{"compound": "dehydrated a-SiO2 surface carrying free OH groups (1.4 per nm²) alongside strained, exposed Si atoms", "system": "Zr atom (in Cl3Zr; bonded to 3 Cl, and to O of the surface) of reacted ZrCl4 (split into Cl3Zr (on O) and Cl (on Si)), coverage = 0.69/nm2", "method": "r2SCAN+rVV10", "remark": "one small patch, and a learned potential made the glass; the surface is metastable, as it has a lower form; other products may be lower", "Zr-Cl bond length (min) [angstrom]": 2.33, "longest Zr–Cl bond length [angstrom]": 2.35, "distance from adsorbate Zr to the bonded surface O atom [angstrom]": 1.92, "vertical position with respect to the top non-H surface atom prior to adsorption [angstrom]": 0.9}
{"compound": "alpha-Al2O3", "system": "(Si_{Al}–V_{Al}) defect complex, charge 0, spin 1, about C1 symmetry, nucleus: O with 4 Al at 1.85 to 2.08 Å, 2.3 Å from the atom with the most spin, mean of 2 alike", "method": "HSE06", "smallest-magnitude principal value of the ¹⁷O hyperfine tensor [MHz]": -4.43, "intermediate-magnitude principal value of the ¹⁷O hyperfine tensor [MHz]": -4.53, "principal component of A(¹⁷O) with the largest absolute value [MHz]": -39.1, "core-polarisation term of the isotropic ¹⁷O HFCC [MHz]": 9.42}
{"compound": "CuAu-I ordered As2GaIn", "space_group": "P-4m2, No. 115", "system": "point defect Ir_{Ga}, μ_tot(q = +1) = 1 μB, μ_tot(q = 0) = 2 μB", "method": "r2SCAN", "remark": "the spin is unsure; one charge would lose its carrier to a band; such values missed their lab check", "structural relaxation energy of the q = +1 state from the atomic positions of the q = 0 state [eV]": 0.11, "S (q = +1, from the q = 0 geometry)": 9.2, "effective phonon energy at charge +1, +1/0 configuration coordinate [meV]": 11, "structural relaxation energy of the q = 0 state from the atomic positions of the q = +1 state [eV]": 0.12, "S (q = 0, from the q = +1 geometry)": 9.5, "effective phonon energy at charge 0, +1/0 configuration coordinate [meV]": 11}
{"compound": "N on S's site in free-standing monolayer MoS2 (2H) under 4% biaxial tension", "method": "HSE06", "remark": "such sites, shapes and spins missed their lab check", "total magnetic moment (spin only) in charge state +1 [Bohr magnetons]": 0.0, "d_min(N–Mo) in charge state +1 [angstrom]": 1.99, "Bader charge of the N atom in charge state +1 [e]": -1.14, "total magnetic moment (spin only) in charge state 0 [Bohr magnetons]": 1, "d_min(N–Mo) in charge state 0 [angstrom]": 2.01, "Bader charge of the N atom in charge state 0 [e]": -1.13}
{"compound": "β-Si3N4(0001) with OH and NH coverages of 6.0 and 6.0 nm⁻²", "system": "etch step (*N)2SiF2 + HF(g) + NH3(g) → (*N)SiF3 + *NH + NH3(g) (HF breaking the Si-N back bond, with NH3 as the proton's relay; once the site has reacted with 1 HF; the site also has a dative bond to *NH2), 1.50 nm² surface cell", "method": "r2SCAN+rVV10", "remark": "one edge is a state of the slab's back; the surface is metastable, as it has a lower form", "slab valence band maximum (VBM) including surface states, relative to vacuum, before reaction [eV]": -6.40, "energy of the lowest unoccupied state of the initial slab, referenced to vacuum [eV]": -1.77, "E_HOMO − E_vac of the slab (after the step, any gaseous product desorbed) [eV]": -6.21, "position of the slab's lowest empty electronic level after the step and loss of any gaseous product (vacuum level set to zero) [eV]": -1.58}
{"compound": "aqueous conversion of [Ce(C2H5NO2)(OH)(H2O)5]³⁺ (distorted dodecahedral, singlet, ligand bound by 2 carboxyl O, protonated at amine N) to [Ce(C2H5NO2)(OH)(H2O)6]³⁺ (tricapped trigonal prismatic, singlet, ligand bound by 2 carboxyl O, protonated at amine N)", "system": "balanced by liquid water; ligand, in any protonation state: glycinate", "method": "PBE0-D3(BJ)/SMD//B3LYP-D4 with no outer waters", "remark": "not checked against measurements", "standard Gibbs energy difference (products − reactants) at 25 °C [kJ mol⁻¹]": 9.6}
{"compound": "Sc in place of Al paired with Sc in place of Al at the 180° domain wall on (10-10) in wurtzite AlN", "system": "the zigzag inversion boundary IDB*, charge 0, defect at (0.333, 0.667, 0) and (-0.667, -0.333, 0) of the non-polar parent's cell, one defect per 185 Å² of wall", "method": "HSE06 on r2SCAN+rVV10 geometries", "remark": "not checked against measurements", "defect–wall interaction energy, with attraction counted as positive [eV]": 0.077, "energy difference between the two domains (absolute value) [eV]": 0.000}
{"compound": "chlorine substituting for oxygen in amorphous Ga2O3", "system": "O site whose first shell was Ga at 1.86, 1.94, 2.05 and 2.08 Å, electron chemical potential at the CBM, atomic chemical potentials set by ½Cl2 and ½O2", "method": "r2SCAN", "remark": "a learned potential made the glass; not checked against measurements; one site in one model; the ion has left its site, so it's more like an interstitial near a neutral vacancy; includes a lasting rearrangement of the glass", "defect formation energy, q = -1 [eV]": 3.21}
{"compound": "an isolated pair of neutral C and Mg atoms", "system": "lowest electronic state found, relative to the separate atoms", "method": "scalar-relativistic ωB97M-V", "remark": "not checked against measurements", "pair potential V(r) at r = 0.07 Å [eV]": 9410.0, "pair potential V(r) at r = 0.1 Å [eV]": 5603.6, "pair potential V(r) at r = 0.125 Å [eV]": 3934.1, "pair potential V(r) at r = 0.15 Å [eV]": 2897.3, "pair potential V(r) at r = 0.2 Å [eV]": 1751.3, "pair potential V(r) at r = 0.25 Å [eV]": 1165.8}
{"compound": "oxygen vacancy near the a-Al2O3/a-InGa3Zn2O8 interface", "system": "1.1 Å into the amorphous InGa3Zn2O8 from interface 1, total charge +2, reaction: H in the O vacancy + H on a nearby anion → the vacancy + H2", "method": "r2SCAN + transition-state theory with a kT/h prefactor", "remark": "one path at one site in one model; not checked against measurements", "log10 k_−1 (k_−1 in s⁻¹, reverse step, ZPE-corrected) at 125 °C": 4.5, "log10 k_−1 (k_−1 in s⁻¹, reverse step, ZPE-corrected) at 400 °C": 8.2}
{"compound": "amorphous indium gallium zinc oxide with an atomic ratio of In:Ga:Zn = 1:1:4", "system": "H atom (neighbours Zn at 1.73 Å (which has 4 O), Zn at 2.02 Å (5 O); nearest O at 2.45 and 2.50 Å) with the most spin in its sphere at interstitial H (charge 0; as H on metal; nearest metals Zn at 1.7 Å, Zn at 2.0 Å, Zn at 3.0 Å, Zn at 3.2 Å and In at 3.3 Å)", "method": "LAK on r2SCAN geometries", "remark": "a learned potential made the glass; the structure isn't a minimum in HSE06; this form is never the stable one in HSE06", "¹H isotropic hyperfine coupling constant [MHz]": 832, "weakest principal hyperfine coupling to the hydrogen-1 nucleus [MHz]": 830, "A_mid(¹H) (hyperfine principal value of intermediate magnitude) [MHz]": 832, "strongest principal hyperfine coupling to the hydrogen-1 nucleus [MHz]": 833}
{"compound": "clean Ru(0001)", "system": "reaction RuO4 → RuO4* (between the inhibitors) at a full inhibitor layer of butanethiol (bound by BuSH → C4H9S* + ½ H2; 5.7 per nm²), 1.57 nm² supercell", "method": "rev-vdW-DF2//r2SCAN+rVV10", "remark": "not checked against measurements; its electronic state is in doubt; the inhibitors move aside, over an unknown barrier", "adsorbed-product state energy with respect to the isolated reactants [eV]": -2.46}
{"compound": "gaseous SiBr2", "method": "PBE0-D3(BJ)", "dipole moment [D]": 0.83, "energy of the highest occupied molecular orbital [eV]": -7.54, "calculated HOMO–LUMO gap [eV]": 4.48, "zero-point vibrational energy (ZPVE) [kJ mol⁻¹]": 5.6, "standard molar entropy S°_m(298 K) [J/(mol K)]": 305, "calculated harmonic wavenumber of the strongest IR absorption band [cm⁻¹]": 406}
{"compound": "Ir(111)-(2×2) with 0.25 ML of O in fcc sites", "system": "C atom (bonded to H, O and 2 C) of intact adsorbed iPrOH, coverage = 0.98/nm2", "method": "PBEsol ΔSCF on r2SCAN+rVV10 geometries", "remark": "not checked against measurements", "core-level C 1s binding-energy shift (relative to C bonded to H, O and 2 C in gaseous iPrOH, after adding the adsorbate-free surface's work function) [eV]": -0.47}
{"compound": "a-InGaZnO4 (cooling rate 3 K/ps)", "system": "O atom (neighbours Ga at 1.80 Å (which has 4 O), Zn at 1.91 Å (4 O), In at 2.21 Å (5 O); 3.5 Å from the defect) at an O vacancy holding one H (charge -1; as H on metal; the missing O was bonded to 2 In and 1 Ga; nearest metals Ga at 1.5 Å, In at 1.8 Å, In at 2.3 Å, Zn at 3.1 Å and Zn at 3.2 Å)", "method": "r2SCAN ΔSCF", "remark": "not checked against measurements; a learned potential made the glass; it may ionize in a larger cell; metals trap two of the electrons, and in HSE06 such forms are almost never as stable as charge +1; without the cell's charged background, about 0.2 eV higher per unit of positive charge", "EB(O 1s) − ⟨EB(O 1s, defect-free film)⟩ [eV]": -0.32}
{"compound": "a parallel bilayer of WSe2 midway between AbA BcB and AbA CaC stacking", "system": "at +4% biaxial strain, sites lettered from the bottom, anions in capitals", "method": "HSE06-D3(BJ) on r2SCAN+rVV10 geometries", "remark": "not checked against measurements; sensitive to the layer spacing, which this method didn't relax", "total energy relative to the AbA BcB configuration [meV per unit cell]": 30.90}
{"compound": "MnP-type IrSi", "space_group": "Pnma, No. 62", "method": "TASK", "remark": "not checked against measurements; the lattice has imaginary phonons at 295 K in one or more functionals", "ballistic conductance per unit area across the (001) plane [×10¹⁵ S/m²]": 0.318, "ballistic conductance per unit area across the (100) plane [×10¹⁵ S/m²]": 0.192, "ballistic conductance per unit area across the (010) plane [×10¹⁵ S/m²]": 0.701, "ballistic conductance per unit area across the (110) plane [×10¹⁵ S/m²]": 0.612, "ballistic conductance per unit area across the (101) plane [×10¹⁵ S/m²]": 0.245, "ballistic conductance per unit area across the (011) plane [×10¹⁵ S/m²]": 0.649}
{"compound": "monoclinic (P21/c) Hf0.5Zr0.5O2 with Nb on 12.5% of the cation sites and compensating vacancies on 3.12% of the cation sites", "system": "stress-free, one quasi-random Zr14Hf13Nb4O64 cell", "method": "r2SCAN+rVV10", "mean BEC of Nb [e]": 5.99, "mean BEC of Hf [e]": 5.25, "mean BEC of Zr [e]": 5.31, "mean BEC of O [e]": -2.60}
{"compound": "gas-phase dissociative electron attachment e⁻ + HfCp(OH) → Hf(OH)⁻ + Cp", "method": "ωB97M-V//ωB97X-D3(BJ)", "remark": "not checked against measurements; spin-contaminated; an electronic state is unsure", "thermochemical reaction threshold ΔE(0 K) [eV]": 4.47}
{"compound": "HfO4Zr", "space_group": "Pc, No. 7", "system": "tungsten hopping between interstitial positions, an ordered alloy, path: the lowest for long-range travel along one line, charge +2", "method": "PBEsol", "remark": "not checked against measurements", "migration barrier Em [eV]": 2.95}
{"compound": "interstitial Tl in amorphous InGaZnO4", "system": "q = +3, EF = Eg/2 above the VBM, average of the lowest-energy sites of all cells", "method": "PBEsol on r2SCAN geometries", "remark": "not checked against measurements; a learned potential made the glass", "E_sol vs. bulk Tl [eV]": -0.83, "solution energy (atomic Tl reference) [eV]": -3.21}
{"compound": "Al vacancy on Al/Y-terminated D019 Al3Y(0001)", "system": "bulk-truncated surface", "method": "PBEsol", "remark": "not checked against measurements; this ideal face wouldn't be stable in equilibrium", "effective formation energy (stoichiometric bulk reference, 300 °C) [eV]": 0.56}
{"compound": "aqueous reaction between HF and Si(OH)3-CH2SiH3 (a cluster analogue of SiC or SiCO) that breaks the Si–C linkage", "system": "no further explicit waters, etchant at 1 mol/L, an alternative to the lowest path found, direct path with no adduct", "method": "PBE0-D3(BJ)/SMD//B3LYP-D4", "remark": "this method missed its lab check", "largest free energy barrier at 25 °C measured from the reactants or any preceding minimum [kJ mol⁻¹]": 157.2}
{"compound": "dissociative attachment of a free electron to FeOF2 (gas phase, products FeF2⁻ and O)", "method": "r2SCAN-D4//ωB97X-D3(BJ)", "remark": "not checked against measurements; the double hybrid and the other functionals disagree", "thermochemical reaction threshold ΔE(0 K) [eV]": 1.68}
{"compound": "zinc-blende SiC", "system": "manganese-for-carbon substitution, Q = +2 e, N_unpaired = 3, Mn shifted off the lattice site (quasi-interstitial with adjacent vacancy), free-carrier scattering omitted, N_defect = 1 x 10^20 cm^-3", "method": "PBEsol (partly with r2SCAN force constants) + T-matrix and Boltzmann transport", "remark": "the same calculation in r2SCAN missed its lab check on dopants that give free carriers; leaves out scattering by the defect's spin or reorientation; may not be converged in the phonon mesh; from a small supercell, whose images affect the defect strongly", "lattice thermal conductivity at 300 K with defect scattering from the mass difference only [W/(m K)]": 261}
{"compound": "thermal atomic layer deposition of CoSi on the Co/Si-terminated (100) surface of CoSi by sequential exposure to Co(tmeda)Cl2 and Si2H6", "system": "doses: 10 Pa for 2 s then 100 Pa for 10 s, with 5 s purges, tmeda: tetramethylethylenediamine", "method": "a mean-field microkinetic model on RPBE//rev-vdW-DF2 (worse than guessing on published processes)", "remark": "this model missed its lab check; growth from the precursor alone may be false; the precursor already loosens a ligand as it lands; the model has no sink for the precursor's carbon, so any that stays limits growth; some by-products' volatility is assumed; self-limited growth, off the film's composition", "net GPC (Co, 100 °C) [atoms/nm²]": 6.7, "net GPC (Si, 100 °C) [atoms/nm²]": 13}
{"compound": "monoclinic HfO2", "space_group": "P21/c, No. 14", "system": "point defect Pb_{Hf}, μ_tot(q = +1) = 1 μB, μ_tot(q = 0) = 0 μB", "method": "HSE06", "remark": "from an extrapolated curve; such values missed their lab check", "structural relaxation energy of the q = +1 state from the atomic positions of the q = 0 state [eV]": 0.91, "S (q = +1, from the q = 0 geometry)": 29}
{"compound": "asymmetric 44.4° grain boundary (1 -11 5)/(-1 -1 1) (Σ21) in bcc Mo", "method": "r2SCAN", "remark": "not checked against measurements", "grain-boundary energy γGB [J/m2]": 2.18}
{"compound": "AlN", "system": "point defect O_{N}, q = -1, O relaxed off-site, no electron–phonon scattering, defect density 1e20 cm⁻³, isotropic average", "method": "PBEsol (partly with r2SCAN force constants) + T-matrix and Boltzmann transport", "remark": "the same calculation in r2SCAN missed its lab check on dopants that give free carriers; the defect's scattering is probably a little low", "lattice thermal conductivity at 300 K with a boundary scattering length of 20 nm [W/(m K)]": 27.1, "lattice thermal conductivity at 300 K with a boundary scattering length of 100 nm [W/(m K)]": 54.0, "lattice thermal conductivity at 300 K with a boundary scattering length of 1000 nm [W/(m K)]": 80.2}
{"compound": "gas-phase reaction SnMe3(CH2Ph) → SnMe3 + CH2Ph", "method": "a collision-limit estimate on ωB97M-V//PBE0-D3(BJ)", "remark": "not checked against measurements", "log10 of the upper-bound first-order rate constant (s⁻¹) in the high-pressure limit at 200 °C": -7.8, "log10 of the upper-bound first-order rate constant (s⁻¹) in the high-pressure limit at 300 °C": -3.1, "log10 of the upper-bound first-order rate constant (s⁻¹) in the high-pressure limit at 400 °C": 0.3}
{"compound": "reaction Rh(EtCp)(cod)(g) + 15 NH3(g) → Rh(s) + 15 HCN(g) + 51/2 H2(g)", "system": "cod: 1,5-cyclooctadiene", "method": "RPBE//rev-vdW-DF2", "remark": "this method missed its lab check, putting depositions too far uphill", "ΔE_elec of reaction [eV]": 30.66, "ΔG_rxn (200 °C, each gas at 1 bar) [eV]": 8.81, "ΔG_rxn (300 °C, each gas at 1 bar) [eV]": 5.49, "ΔG_rxn (400 °C, each gas at 1 bar) [eV]": 2.10}
{"compound": "amorphous indium gallium zinc oxide with an atomic ratio of In:Ga:Zn = 5:1:3", "system": "Zn atom (bonded to 4 O; 3.95 Å from the defect) at interstitial H (charge -1; as a hydroxyl; nearest metals Zn at 2.5 Å, Zn at 2.6 Å, Zn at 2.6 Å, In at 2.9 Å and In at 2.9 Å)", "method": "HSE06 on r2SCAN geometries", "remark": "such values missed their lab check; a learned potential made the glass; metals trap two of the electrons, and in HSE06 such forms are almost never as stable as charge +1; includes a lasting rearrangement of the glass", "⁶⁷Zn quadrupolar coupling constant C_Q [MHz]": 24.2}